{"formula": "*AlHCl₂ → *AlCl₂ + *H on theta-CuAl₂(001) (Al-terminated)", "xc": "rev-vdW-DF2", "Al-H bond length in the transition state (breaking bond) [Å]": 3.64, "transition-state imaginary-mode wavenumber with immobile slab atoms, sign dropped [cm⁻¹]": 365, "transition-state net Bader charge of the adsorbate [e]": -0.87, "zero-point vibrational energy correction to the forward reaction barrier [eV]": -0.06}